When MoLiCsS4 [F-43m, no. 216] is calculated with GGA-PBEsol, the hole conductivity effective mass (directional harmonic mean) is 1.183 m_e.
We ran rev-vdW-DF2 on Cs2SiF6 [Fm-3m, no. 225] (on the lattice of Tl2SiF6) (remark: doubtful) and found that its hole conductivity effective mass (directional harmonic mean) is 6.284 m_e.
When a two-dimensional structure of GaInSe2 (-0.75% biaxial strain in its plane) is calculated with GGA-PBE, the hole conductivity effective mass (directional harmonic mean) is 3.841 m_e, the ΔE vs. the undeformed cell is 1.073 meV per atom and the average in-plane stress (tensile positive) is -0.565 N/m.
When HgClI [P-4m2, no. 115] is calculated with PBE+D3(BJ) (remark: doubtful), the hole conductivity effective mass (directional harmonic mean) is 0.551 m_e.
When ZnCd2MgTe4 [Cm, no. 8] is calculated with PBE+D3(BJ), the hole conductivity effective mass (directional harmonic mean) is 0.260 m_e.
When a two-dimensional structure of Mo2SSe3 is calculated with GFN1-xTB (tight binding), the hole conductivity effective mass (directional harmonic mean) is 1.964 m_e.
We ran GGA-PBE on ZnCdTe2 [P3m1, no. 156] and found that its hole conductivity effective mass (directional harmonic mean) is 0.180 m_e.
When SnHfO4 [Pmma, no. 51] (-1.5% biaxial strain in the (100) plane) is calculated with GGA-PBEsol, the hole conductivity effective mass (directional harmonic mean) is 3.804 m_e, the ΔE vs. the undeformed cell is 6.278 meV per atom and the ⟨σ_∥⟩ (tension positive) is -3.367 GPa.
We ran GGA-PBEsol on BiAuAgK4Sb [Cm, no. 8] and found that its hole conductivity effective mass (directional harmonic mean) is 1.204 m_e.
We ran GGA-PBEsol on MgCd3SSe3 [R3m] (+1.8% shear strain between [1-100] and [11-20]) and found that its hole conductivity effective mass (directional harmonic mean) is 0.285 m_e, its ΔE vs. the undeformed cell is 0.504 meV per atom and its shearing stress (τ) is 0.332 GPa.
When Zn4SeTe3 [I-42m] is calculated with PBE+D3, the hole conductivity effective mass (directional harmonic mean) is 0.191 m_e.
We ran r²SCAN on Bi2Ba2O5 [P2_1/c, no. 14] (-2.4% biaxial strain in the (001) plane) (remark: doubtful) and found that its hole conductivity effective mass (directional harmonic mean) is 1.395 m_e and its ΔE vs. the undeformed cell is 8.618 meV per atom.
When NbTaNa2O6 [R3, no. 146] (-1% biaxial strain in the (0001) plane) is calculated with r²SCAN (remark: doubtful), the hole conductivity effective mass (directional harmonic mean) is 4.698 m_e.
When LiScF4 [R-3m, no. 166] is calculated with GGA-PBE (remark: doubtful), the hole conductivity effective mass (directional harmonic mean) is 2.529 m_e.
When SrAl2SnO6 [I-42m] is calculated with GGA-PBE, the hole conductivity effective mass (directional harmonic mean) is 1.207 m_e.
When ScInO3 [C2/m, no. 12] is calculated with GGA-PBEsol, the hole conductivity effective mass (directional harmonic mean) is 2.717 m_e.
We ran GLLB-SC on a two-dimensional structure of PtSnS2Se2 (+1% uniaxial strain in its plane, at right angles to a shortest lattice vector) and found that its hole conductivity effective mass (directional harmonic mean) is 0.447 m_e.
We ran GGA-PBE on Ga3InO6 [R3, no. 146] (on the lattice of Al3InO6) (remark: doubtful) and found that its hole conductivity effective mass (directional harmonic mean) is 1.486 m_e.
When InGaAl2N4 [Pm] is calculated with GGA-PBEsol, the hole conductivity effective mass (directional harmonic mean) is 0.550 m_e.
When Zn2HgMgTe4 [P-4m2, no. 115] is calculated with r²SCAN, the hole conductivity effective mass (directional harmonic mean) is 0.240 m_e.
When GeO [Cmc21] is calculated with LDA, the hole conductivity effective mass (directional harmonic mean) is 1.021 m_e.
When beta-Si3N4 (+2% biaxial strain in the (0001) plane) is calculated with GGA-PBEsol (remark: doubtful), the hole conductivity effective mass (directional harmonic mean) is 1.184 m_e.
We ran GGA-PBEsol on CsRbClI [P4mm] (-3.6% biaxial strain in the (001) plane, other dimensions held) (remark: doubtful) and found that its hole conductivity effective mass (directional harmonic mean) is 1.059 m_e.
When TaScBa2O6 [Pmm2, no. 25] (-1.5% uniaxial strain along [100]) is calculated with r²SCAN (remark: doubtful), the hole conductivity effective mass (directional harmonic mean) is 1.706 m_e.
We ran GGA-PBEsol on a two-dimensional structure of MnPbCl2I2 (+2.4% biaxial strain in its plane) and found that its hole conductivity effective mass (directional harmonic mean) is 2.009 m_e, its highest spin magnetic moment among all atomic sites is 4.418 μB, its ΔE vs. the undeformed cell is 5.297 meV per atom and its average in-plane stress (tensile positive) is 0.752 N/m.
When Ga3Al2P5 [R3m, no. 160] is calculated with GGA-PBE, the hole conductivity effective mass (directional harmonic mean) is 0.264 m_e.
When Zr2CaBaO6 [I-42m, no. 121] is calculated with GGA-PBE, the hole conductivity effective mass (directional harmonic mean) is 1.329 m_e.
We ran r²SCAN on ZrSiO4 [P2_1/c, no. 14] (remark: doubtful) and found that its hole conductivity effective mass (directional harmonic mean) is 2.257 m_e.
We ran LDA on SnS2 [Fd-3m, no. 227] (remark: doubtful) and found that its hole conductivity effective mass (directional harmonic mean) is 0.974 m_e.
When ZrHf3O8 [P1, no. 1] is calculated with optB88-vdW (remark: doubtful), the hole conductivity effective mass (directional harmonic mean) is 2.453 m_e.
When AlGaIn2O6 [R3, no. 146] is calculated with GGA-PBE, the hole conductivity effective mass (directional harmonic mean) is 1.924 m_e.
We ran LDA on PbGe2SiO8 [P2] (remark: doubtful) and found that its hole conductivity effective mass (directional harmonic mean) is 2.456 m_e.